Formula & Case & Method & Remark & Infrared intensity (per cell, field normal to the surface) [km/mol] \\
\hline
α-cristobalite SiO$_2$(101) with a single-silanol density of 4.9 nm⁻² & band of the torsion of OH bonded to Hf (one mode per cell) at the reacting site before the step Hf-O-H* + HfCl4 → Hf-O-HfCl3* + HCl (earlier: HfCl4 binds at O-H and loses Cl as HCl, then H2O replaces the grafted group's Cl with OH, releasing HCl (three times)), 1.6 nm² cell & r2SCAN+rVV10 & not checked against measurements; less sure, as it couples to atoms that were held & 23 \\